DFT results

## rhombohedral HfZrVSe6 in R3
rVV10 results
energy of formation: -1.0 eV/atom